- ordered In0.5Al0.5F3 (C2/m): r²SCAN+rVV10 quadrupole coupling size (Al) 2.41 MHz, highest NQR line (Al) 0.669 MHz
- C16H14Cl2CuN4S2 (P21/c): r²SCAN+rVV10 elastic constant (C46) -1.6 GPa